Computed values

compound & space group & case & method & remark & result \\
\hline
gaseous Ni(SiCl3)(tmeda)Cl & - & tmeda: tetramethylethylenediamine & ωB97M-V//ωB97X-D3(BJ) & a ground state's spin is unsure & ΔE(triplet → singlet) 13.4 kJ/mol \\
SiC (silicon carbide) & P63mc & Si-site Nb impurity at the basal 30° Shockley partial dislocation with C core, 4H polytype, Burgers vector 1/3⟨1-100⟩, line along ⟨11-20⟩, glide plane (0001), core structure: glide set, with its core atoms paired along the line, one defect per 12.3 Å of line & r2SCAN & this method missed its lab check in Si; the core shifts or is rebuilt, so it depends on the defects' spacing & segregation energy from the bulk (charge state +1) to the dislocation core (charge state -1), Fermi level at mid-gap, sign chosen so that positive means attraction 1.42 eV; defect–dislocation binding energy for q = +1, positive for attraction 0.80 eV; defect–dislocation binding energy for q = 0, positive for attraction 1.61 eV; defect–dislocation binding energy for q = -1, positive for attraction 3.02 eV \\
the reaction cyclo[C(CH3)(NCH3)N(CH3)SiH]* → SiHC(CH3)(NCH3)2* on Co(0001) & - & - & optB88-vdW//rev-vdW-DF2 & not checked against measurements & reaction energy at infinite separation of the adsorbed species 0.88 eV \\
interstitial H near the pseudomorphic Al0.5Ga0.5N/GaN(0001) interface & - & interface 1: Ga-face GaN(0001)/Al0.5Ga0.5N, 2.7 Å into GaN, coordination: 1 N (q = +1), 3 Ga (q = -1) & r2SCAN & one site in one model; a metastable level in HSE06; its depth differs with its charge; the same calculation in HSE06 missed its lab check & ε(0/-1) − E_VBM, GaN 1.47 eV \\
rupture of the Si–N linkage upon HF2⁻ attack on Si(OH)3–NH2 (a molecular model of silicon nitride) in aqueous media & - & 2 added explicit waters, c(etchant) = 1 mol/L, along the associative path & r2SCAN-D4/SMD//B3LYP-D4 & this method missed its lab check; the change with temperature is unreliable; ωB97M-V's Si-N barriers are far below those from measured etch rates & log10 of the pseudo-first-order Eyring rate constant per bond in s⁻¹ at 80 °C and 1 mol/L etchant 7.1 \\
m-hafnia & - & missing O atom neighboring Ti replacing Hf, 3-coordinate O site, mean O–Hf bond length 2.08 Å, spin-only moments 0 μB (charge +2) and 1 μB (charge +1) & r2SCAN & such values missed their lab check & emission linewidth at 0 K for electron capture by the +2 charge state 0.51 eV \\
MgO (magnesium oxide) & Fm-3m & Zr replacing Mg, charge 0, spin 1, about D4h symmetry, nucleus: Mg with 6 O at 2.10 to 2.13 Å, 3.0 Å from the atom with the most spin, mean of 8 alike & DD-PBE0 on HSE06 geometries & - & ²⁵Mg quadrupolar coupling constant CQ 1.32 MHz; net spin within the atom's Voronoi cell 0.017 electrons \\
reaction Ta(HN(CH3)2)(N(CH3)2)2(NH)* → Ta(N(CH3)2)2(NH)* + HN(CH3)2* on N-terminated ε-TaN(10-11) & - & - & harmonic transition-state theory on RPBE//rev-vdW-DF2 & - & log10(kf/s⁻¹) at 200 °C 13.0; log10(kf/s⁻¹) at 300 °C 13.1; log10(kf/s⁻¹) at 400 °C 13.1; log10(k_rev/s⁻¹) at 300 °C, per site at unit coverages 0.2 \\
bilayer of H-WSTe (S-W-Te from the bottom) on H-WSTe (Te-W-S from the bottom) in AbA BcB stacking & - & stacking listed bottom to top, anions in uppercase & HSE06-D3(BJ) on r2SCAN+rVV10 geometries & not checked against measurements & electrostatic potential of the top vacuum region relative to the bottom one -70.3 mV \\
interstitial hydrogen near the interfaces of SiO2 with the two polar faces of Al0.25Ga0.75N & - & 0.0 Å into the amorphous SiO2 from interface 2, the N face, (000-1), of Al0.25Ga0.75N against SiO2, bonded to 1 O at charge +1, bonded to 1 N at charge -1, Fermi level at the VBM of Al0.25Ga0.75N, against H2 molecules & r2SCAN & one site in one model; the H stays a proton, with its electrons on the stack's own atoms; not checked against measurements & formation energy of the defect with charge q = 0 0.70 eV; formation energy of the defect with charge q = -1 3.18 eV \\
amorphous 1:4:1 indium-gallium-zinc oxide & - & O atom (bonded to 2 In, 1 Ga and 1 Zn; 3.45 Å from the defect) at an O vacancy (charge 0; the missing O was bonded to 2 Ga and 1 Zn; nearest metals Ga at 1.5 Å, Ga at 1.6 Å, Zn at 2.2 Å, Zn at 3.6 Å and Zn at 3.6 Å) & r2SCAN & not checked against measurements; a learned potential made the glass; with the core hole its sign may differ & initial-state O 1s core-level shift (CLS) from the mean O binding energy in the defect-free film -0.40 eV; O 1s binding energy shift without final-state effects, relative to the same atom in the absence of the defect 0.11 eV \\
bare Ta(110) slab & - & C atom (in C2H4; bonded to 3 H and C) of reacted GaEt3 (split into C2H5Ga (on Ta), C2H5 (on Ta), C2H4 (on Ta) and H (on Ta)), coverage = 0.81/nm2 & r2SCAN+rVV10 & other products may be lower & shortest C–H bond 1.09 Å; length of the longest carbon–hydrogen bond 1.13 Å; bond distance R(C–C) 1.51 Å; height h above the top non-H atom of the adsorbate-free slab 2.6 Å \\
coherent Si0.5Ge0.5/Si(001) heterostructure with Si0.5Ge0.5 strained to the substrate & - & Si atom (bonded to 3 Si at 2.36 to 2.47 Å; 2.1 Å from the defect's centre; 0.6 Å into the Si0.5Ge0.5 from the interface) at a Si vacancy (charge 0; 2.1 Å into the Si0.5Ge0.5 from the interface) in a stack & HSE06 & one small model of the interface & IAO-derived net atomic charge q(Si) in the ground state -0.01 e \\
polar orthorhombic (Pca21) HfO2 with Mg on 3.12% of the cation sites and Mo on 3.12% of the cation sites & - & stress-free boundary conditions, one quasirandom Hf30MgMoO64 simulation cell, whole-cell polarization switching that swaps polar and spacer layers & LDA & not checked against measurements & energy difference between the reversed and initial states at fixed dopant positions -0.7 meV per formula unit; Psp (half the switching charge along c) 56.5 μC cm⁻² \\
gas-phase abstraction from Sn(CH3)4 by atomic chlorine to form Sn(CH2)(CH3)3 and HCl & - & - & transition-state theory with Eckart tunneling on PW6B95-D3(BJ)//ωB97X-D3(BJ) & - & decadic logarithm of the reaction rate constant in cm³ per molecule per second at 100 °C in the high-pressure limit -9.4; decadic logarithm of the reaction rate constant in cm³ per molecule per second at 200 °C in the high-pressure limit -9.4; decadic logarithm of the reaction rate constant in cm³ per molecule per second at 300 °C in the high-pressure limit -9.5; decadic logarithm of the reaction rate constant in cm³ per molecule per second at 400 °C in the high-pressure limit -9.6 \\
m-zirconium dioxide & - & N replacing O neighboring Ga replacing Zr, charge +1, spin 1/2, on the O site with 3 Zr at a mean 2.09 Å, about C1 symmetry, nucleus: O with 3 Zr at 2.03 to 2.19 Å, 2.84 Å from the atom with the most spin & HSE06 & this charge is never the stable one & spin-up minus spin-down p occupation in the atom's PAW sphere 0.015 electrons \\
GeAsSe & Pnna & Mn interstitial defect & r2SCAN+rVV10 & this charge state isn't settled & net atomic charge of Mn from Bader analysis, defect charge state -2 0.95 e \\
initially unpassivated AlN(10-10) with fluorine adsorbed to an areal density of 8.6 atoms/nm² & - & reaction 1/2 F2(g) → F(surface), in-plane supercell area: 0.93 nm2 & r2SCAN+rVV10 & not checked against measurements; a rebuilt layer, which a real surface needn't reach & mean reaction energy between 6.5 nm⁻² and this coverage -3.42 eV \\
gaseous OsO2F & - & name: fluorodioxoosmium & binary-encounter-Bethe (BEB) theory on G0W0 levels//ωB97X-D3(BJ) & not checked against measurements & σ_ion (total, electron impact, 100 eV) 8.84 Å²; σ_ion (total, electron impact, 200 eV) 7.73 Å²; σ_ion (total, electron impact, 500 eV) 4.92 Å²; σ_ion (total, electron impact, 1000 eV) 3.08 Å² \\
pristine NiSi(010) in the Pnma setting with b as the smallest lattice parameter & - & surface Si atom (bonded to 4 Ni and Si, and to Al of the adsorbate; 0.1 Å above the adsorbate-free surface's top heavy atom) beside intact adsorbed AlHMe2, coverage = 0.89/nm2 & r2SCAN ΔSCF on r2SCAN+rVV10 geometries & its lab check passed, but had no case like this; the thin slab distorts; the surface is metastable, as it has a lower form; partly dissociated, with a bond stretched by over 18%; at best metastable, as a reacted form is lower & Si 2p3/2 core-level binding energy (CLBE, Fermi-level reference, aligned to one measured peak) 98.71 eV; Si 2p3/2 BE shift from the substrate signal -0.85 eV; Si 2p3/2 XPS shift due to initial-state effects, measured from the substrate's own peak -0.74 eV; final-state contribution to the Si 2p3/2 core-level shift relative to the substrate peak -0.11 eV \\
aqueous [AsO2(C2O4)]³⁻ ion & - & trigonal pyramidal, singlet, ligand bound by 1 carboxyl O; ligand, in any protonation state: oxalate & B3LYP-D4/C-PCM with no outer waters & - & highest vibrational wavenumber in the harmonic approximation 1583 cm-1 \\
(10-14) surface of CoCl2 with one extra CoCl2 unit & - & reaction Co(acac)* + Cl* + Hacac(g) → Co(acac)2* + HCl(g) at the added Co atom (originally bonded to 4 Cl), in-plane supercell area: 1.49 nm2 & rev-vdW-DF2//r2SCAN+rVV10 & not checked against measurements; its electronic state is in doubt & reaction energy of the ligand uptake step 0.22 eV \\
amorphous In-Ga oxide (In:Ga = 1:1) & - & O atom (bonded to 1 In and 2 Ga; 3.51 Å from the defect) at an O vacancy with one H 3.3 Å away (charge -1; as H on metal; the missing O was bonded to 1 In and 2 Ga; the metals nearest to the vacant site are In at 1.5 Å, Ga at 1.7 Å, Ga at 2.7 Å, Ga at 3.5 Å and In at 3.7 Å) & r2SCAN & not checked against measurements; a learned potential made the glass; metals trap two of the electrons, and in HSE06 such forms are almost never as stable as charge +1; without the cell's charged background, about 0.2 eV higher per unit of positive charge; with the core hole its sign may differ & initial-state O 1s core-level shift (CLS) from the mean O binding energy in the defect-free film -0.33 eV; O 1s binding energy shift without final-state effects, relative to the same atom in the absence of the defect -0.20 eV \\
ZnS (zinc sulphide) & F-43m & under [100] uniaxial tensile stress & r2SCAN & past the first instability in r2SCAN & transverse strain ε_[010] under an applied tensile strain of 47.5% -8.3 %; transverse strain ε_[010] under an applied tensile strain of 50% -8.5 %; transverse strain ε_[010] under an applied tensile strain of 52.5% -8.7 %; transverse strain ε_[010] under an applied tensile strain of 55% -9.2 %; transverse strain ε_[010] under an applied tensile strain of 57.5% -10.1 % \\
O interstitial near the amorphous HfO2/amorphous In2O3 interface & - & 3.1 Å deep in the amorphous HfO2 measured from interface #1, number of Hf bonds 3 for charge 0 e and 3 for charge -2 e & r2SCAN & one site in one model; a metastable level in HSE06; includes a wider rearrangement of the stack; the defect moves or rebonds away from this site; not converged with the cell's size; its depth differs with its charge; the same calculation in HSE06 missed its lab check & E(-1/-2) − EV, with EV of amorphous In2O3 0.13 eV \\
F-43m ZnSe with [Al_Zn] = 1.4×10²¹ cm⁻³ (6.25% of Zn sites) & - & non-SOC calculation, ordered array of neutral impurities, host at its undoped r2SCAN lattice constants & HSE06 on r2SCAN geometries & not checked against measurements; the sampled k-points may miss some valleys & Fermi level position above the CBM (pristine host, same electron density, compensating jellium) 1.482 eV \\
F adatom on Si-terminated IrSi(011) (b < a < c setting) with 5.1 F nm⁻² preadsorbed & - & periodic surface cell of 1.57 square nanometres & optB88-vdW//rev-vdW-DF2 & the same calculation in rev-vdW-DF2 missed its lab check on clean surfaces; the surface itself rearranges; the layer rearranges into a higher form than its reference, and a lower one may exist; an adsorbed state may be short-lived & ΔE_ads (negative for stable adsorption) -4.15 eV; change in adsorbate binding energy from the clean surface (positive = weakened, negative = strengthened) 1.33 eV \\
(0001)-oriented LaF3 surface & - & ligand transfer F* + SiHCl3 → Cl* + SiHFCl2, which hands Cl to a top La atom (originally bonded to 9 F), in-plane supercell area: 1.33 nm2 & RPBE//r2SCAN+rVV10 & not checked against measurements; other bonds change too & adsorption energy of the reactant in the initial state, negative when bound 0.52 eV; reaction energy from the separated reactants to the separated products -0.38 eV; energy of the adsorbed products relative to the separated reactants, before desorption 0.05 eV; energy of the desorbed gaseous product relative to its adsorbed state -0.43 eV \\
S/CoSi2(111) (Si-Co-Si trilayer termination) at 0.9 S nm⁻², from the clean surface & - & removal of one surface atom as SiS(g), in-plane supercell area: 1.10 nm2 & r2SCAN+rVV10 & not checked against measurements; an upper bound & lowest-energy removal cost among the sites examined, any ligands taken off the surface 4.39 eV \\
GaF3 + SiHCl3 → Ga(SiCl3)F2 + HF (silylation, gas phase) & - & - & r2SCAN-D4//ωB97X-D3(BJ) & not checked against measurements & enthalpic barrier at 298 K from infinitely separated reactants along the singlet reaction path 106.2 kJ/mol \\
polar o-phase (Pca21) ZrO2 (001) film with 6 layers of metal ions and vacuum on both sides & - & polarization along c, 1×2 surface cell, positive and negative polar surfaces bearing 2 OH⁻ and 2 H⁺ respectively, Lu-doped (2 on Zr sites, with 1 O vacancy, per 53 Å² cell), dopants in the surface cation layer on the positive side & r2SCAN on r2SCAN+rVV10 geometries & not checked against measurements & E_sol(Lu), bixbyite Lu2O3 consumed, monoclinic ZrO2 released -0.019 eV per Lu \\
vacancy-compensated Zn-doped Hf0.5Zr0.5O2 (monoclinic, P21/c) with 3.12% Zn on cation sites and 1.56% vacancies on O sites & - & -2% biaxial strain relative to the polar phase's (001) plane, lowest-energy orientation for this phase, one Zr16Hf15ZnO63 SQS cell & PBEsol & not checked against measurements & relative energy with respect to the ferroelectric Pca2_1 film -42.6 meV per formula unit \\